Computed values

crystal, space group, case, functional, remark, result
otherwise hydrogen-covered silicon (111) face, -, "band of the wag of SiH2 bonded to two Si (one mode per cell) at the reacting site after the step Si2H6(g) → Si2H5* + H* (at two neighbouring top atoms (bare Si and bare Si)), cell area 1.2 nm²", r²SCAN+rVV10, not checked against measurements; the product may have lower forms, surface-normal component of the infrared intensity per cell 67 km/mol
splitting of surface-bound Si3H8 into surface-bound SiH3SiHSiH3 and H on the Co/Si-terminated (100) face of CoSi already carrying 3.4 CH2CHCH2 adsorbates per square nanometer, -, surface cell area 1.17 nm², harmonic transition-state theory on optB88-vdW//rev-vdW-DF2, "the same calculation in rev-vdW-DF2 missed its lab check on clean surfaces' barriers; the layer rearranges into a higher form than its reference, and a lower one may exist", "lg(k_rev/s⁻¹) at 300 °C, site-normalised, unit coverages 9.8; decadic logarithm of the reactive sticking coefficient at 300 °C in the absence of blocking by the layer 0.0"
gas-phase abstraction Ni(tmeda)Cl2 + NH2 → Ni(CH3N(CH3)CH2CHN(CH3)CH3)Cl2 + NH3, -, tmeda: tetramethylethylenediamine, ωB97M-V//ωB97X-D3(BJ), spin-contaminated, κ_Eck at 100 °C for the highest-lying TS 2.2; κ_Eck at 200 °C for the highest-lying TS 1.6; κ_Eck at 300 °C for the highest-lying TS 1.4; κ_Eck at 400 °C for the highest-lying TS 1.3
Al2O3-on-Al0.25Ga0.75N heterostructure with (0001) substrate orientation, -, N atom (bonded to 2 Al at 1.93 to 2.10 Å and 2 Ga at 1.93 to 1.96 Å; 3.2 Å from the defect's centre; 0.8 Å into the Al0.25Ga0.75N from the interface at the N face (000-1) of Al0.25Ga0.75N) at an N dangling bond (backed by three Al) (charge -1; 1.3 Å into the Al0.25Ga0.75N from the interface at the N face (000-1) of Al0.25Ga0.75N) in a stack, HSE06 ΔSCF, atoms' shifts narrowly missed their lab check; one small model of the interface; the glass has partly ordered, change in the same atom's N 1s binding energy on introducing the defect -0.33 eV
α-cristobalite SiO2(101) with 4.9 Si-H per nm², -, "O atom (in HO2; bonded to O, and to Si of the surface) of reacted O2 (turned into HO2 (with H from the slab, on Si)), coverage 0.61 per nm²", r²SCAN ΔSCF on r²SCAN+rVV10 geometries, "not checked against measurements; other products may be lower; less sure, as electrons probably drifted into a level that the hole pulls down", "O 1s XPS peak shift in binding energy, referenced to O with 2 bonded H neighbours in H2O vapour -0.92 eV; O 1s final-state shift (screening part only) vs. O bonded to 2 H in H2O(g) -2.46 eV"
"SiCl4* dissociation to SiCl3* + Cl* over Cl-precovered (8.1 nm⁻²), Si-terminated tetragonal MoSi2(112)", -, surface cell area 1.24 nm², RPBE//rev-vdW-DF2, "the layer has a lower arrangement that the search missed; the saddle has no imaginary mode on a rigid slab; the surface itself rearranges; the layer rearranges into a higher form than its reference, and a lower one may exist; may include a further rebuilding of the surface; the saddle is mainly another motion than the bond's breaking", transition-state energy referenced to the vapor-phase reactant 3.88 eV; difference in gas-referenced transition-state energy between the covered and clean surfaces (covered − clean) 2.53 eV
interstitial hydrogen in amorphous indium tungsten oxide (In:W = 14:1), -, "156-atom cell, configuration 1, Fermi energy at the conduction band edge, ½H2 reference", HISS, a learned potential made the glass; not checked against measurements; includes a lasting rearrangement of the glass, lowest formation energy over all sites for a hydroxyl next to two trapped electrons at charge -1 0.01 eV
amorphous GaZnO_x (Ga/Zn = 5/1), -, "Ga atom (bonded to 4 O; 2.73 Å from the defect) at interstitial H (charge +1; as a hydroxyl; nearest metals Ga at 2.3 Å, Zn at 2.3 Å, Ga at 2.6 Å, Ga at 2.7 Å and Ga at 2.8 Å)", r2SCAN, such values missed their lab check; a learned potential made the glass; includes a lasting rearrangement of the glass, C_Q(⁷¹Ga) 26.0 MHz; asymmetry ηQ of the quadrupole coupling tensor 0.38
a-In–Ga–Zn–O with cation ratio In:Ga:Zn = 3:1:2, -, "Zn atom (bonded to 5 O; to 4 O without the defect; 2.78 Å from the defect) at interstitial H (charge -1; as a hydroxyl; nearest metals Ga at 2.6 Å, In at 2.7 Å, In at 2.7 Å, Zn at 2.8 Å and Zn at 2.8 Å)", HSE06 on r²SCAN geometries, "such values missed their lab check; a learned potential made the glass; metals trap two of the electrons, and in HSE06 such forms are almost never as stable as charge +1; includes a lasting rearrangement of the glass", ⁶⁷Zn NMR quadrupolar coupling parameter C_Q 10.8 MHz
AlN(0001) slab with three F adatoms per four first-layer Al atoms, -, "Cl atom (bonded to Si, and to Al of the surface; one of 2 alike) of intact adsorbed SiH2Cl2, areal coverage of 1.00 per square nanometer", r²SCAN ΔSCF on r²SCAN+rVV10 geometries, "not checked against measurements; the slab has an unscreened polarization field; at best metastable, as a reacted form is lower; a bond of the surface opens", Cl 2p3/2 binding energy shift relative to Cl bonded to Si in gas-phase SiH2Cl2 0.38 eV; ΔBE_initial(Cl 2p3/2) vs. Cl bonded to Si in SiH2Cl2(g) 1.88 eV; screening contribution to the Cl 2p3/2 binding energy shift with respect to Cl bound to Si in gaseous SiH2Cl2 -1.50 eV
"α-Ga2O3:Al (R-3c) with Al_Ga on 6.25% of Ga sites, 2.6×10²¹ cm⁻³", -, "regularly spaced neutral dopants, constrained to the pristine r2SCAN cell, no SO coupling", r2SCAN, not checked against measurements, cell volume times rms matrix element of the dopant potential between conduction states separated by 0.86 Å⁻¹ and lying 1.91 eV from the band edge 26 eV Å³
tetragonal NbAs (niobium arsenide), No. 109, "freestanding 1.65-nm-diameter nanowire oriented along the [100] direction, 42 atoms per unit cell, composition Nb21As21", RPBE on rescaled r²SCAN geometries, this method missed its lab check on elements' work functions; partly reconstructed from the ideal cut, WF 3.87 eV
"HfO2(-111) (monoclinic, hydroxylated, 2.3 terminal OH nm⁻² + 2.3 bridging OH nm⁻²)", -, "intact adsorbed SiI4, areal coverage of 0.76 per square nanometer", r²SCAN on r²SCAN+rVV10 geometries, "partly dissociated, with a bond stretched by over 18%; at best metastable, as a reacted form is lower", E_vac(with adsorbate) − E_vac(without adsorbate) 0.44 eV
Ta-site Hf in amorphous Ta50Si20N30, -, site average, r2SCAN, a learned potential made the glass, Bader charge of Hf 1.60 e; volume of the Bader basin of Hf 13.2 Å^3; m_Hf 0 μB; nearest-neighbor distance of Hf 2.16 Å
pristine Rh(111) slab, -, "band of the rock of CH3 bonded to O (2 modes per cell) at the reacting site before the step OMe* → O* + CH3* (earlier: OMe is adsorbed alone), cell area 1.0 nm²", r²SCAN+rVV10, not checked against measurements, surface-normal component of the infrared intensity per cell 0.0 km/mol
antipolar Pbca phase of Hf0.5Zr0.5O2 with 6.25% Ce substitution on the cation sublattice, -, "Hf15Zr15Ce2O64 SQS supercell, one configuration, matched to the polar phase's (001) plane at +3% biaxial strain, own lowest-energy orientation", r²SCAN+rVV10, not checked against measurements, total energy relative to the ferroelectric orthorhombic (Pca2_1) film -19.9 meV per formula unit